monoclinic Cr5SBr8 (C2/m, No. 12) was studied in r2SCAN, where its formation energy equals -0.96 eV/atom. Lu2Fe3Co (Pmna) was studied in r2SCAN, where its formation energy equals -0.16 eV/atom. rhombohedral K4BeSb2 (R-3m, No. 166) was studied in a fit to the RPA's screening (on r2SCAN's bands), where its inverse range of the screening equals 1.02 Å⁻¹. Within r2SCAN+rVV10, BaCa(CO3)2 (R3m) is found to have a magnetic moment of 0.00 μB/atom. cubic Na3As (Fm-3m, No. 225) was studied in HSEsol, where its magnetic moment equals 0.00 μB/atom. Within r2SCAN, cubic LaIrH6 (F-43m, No. 216) is found to have a magnetic moment of 0.00 μB/atom. Within HSE06, tetragonal RbTiF4 (P4/mmm, No. 123) is found to have a volume of 17.3 Å³/atom. Within r2SCAN fit to orders, orthorhombic Li4Mn2AgAs3 (Imm2, No. 44) (transition: Curie) is found to have a Curie-Weiss temperature by the fit to orders of -2220 K and a magnon bandwidth by the fit to orders of 152 meV. hexagonal Zr6FeSn2 (P-62m, No. 189) (without spin polarization) was studied in r2SCAN, where its formation energy equals -0.37 eV/atom. Within r2SCAN+U, monoclinic Mn4Pd9O26 (C2/m, No. 12) is found to have a computed least direct gap of 0.70 eV. hexagonal NaMn6Ge6 (P6/mmm, No. 191) was studied in PBE, where its formation energy equals -0.10 eV/atom. tetragonal InAsS4 (I-4, No. 82) was studied in r2SCAN, where its density equals 3.33 g/cm³, its energy above competing phases equals 75 meV/atom and its cohesive energy equals 3.16 eV/atom. Measurements on CsH (Fm-3m) find a band gap of 4.4 eV (at zero pressure). Within r2SCAN+rVV10, hexagonal CsH (P6_3/mmc, No. 194) is found to have a computed band gap of 2.44 eV. Within r2SCAN+U, monoclinic RbMnCl4 (P2_1/c, No. 14) is found to have a computed least direct gap of 1.35 eV. monoclinic SrCdOsO5 (C2/c, No. 15) (element: Os) was studied in PBEsol+U+V (U and V by linear response), where its largest moment of an atom by PBEsol+U+V equals 0.81 μB. Within r2SCAN, tetragonal YCoC (P4_2/mmc, No. 131) is found to have a density of 5.79 g/cm³. tetragonal KFe2P2 (I4/mmm, No. 139) was studied in r2SCAN, where its magnetic moment equals 0.00 μB/atom. Within HSE06, rhombohedral RbGeI3 is found to have a computed least direct gap of 1.00 eV. Within r2SCAN, cubic Fe9Co3Ni4 (Pm-3m, No. 221) is found to have a magnetic moment of 2.22 μB/atom. Within r2SCAN, Li3BN2 (C2/m) is found to have an electronic permittivity by r2SCAN of 3.62. trigonal LiAgZnF6 (P-31c, No. 163) was studied in r2SCAN, where its largest atomic moment equals 0.94 μB, its magnetisation equals 0.00 T and its lead of parallel spins over the best other order equals -21.4 meV per magnetic atom. Within r2SCAN+rVV10, TaNbS2Cl6 (Cc) is found to have a computed band gap of 1.17 eV. rhombohedral ScNiAl6 (R-3m, No. 166) was studied in r2SCAN, where its magnetic moment equals 0.00 μB/atom. hexagonal Ta2W3N4 (P6_3/mmc, No. 194) was studied in r2SCAN, where its volume equals 11.1 Å³/atom.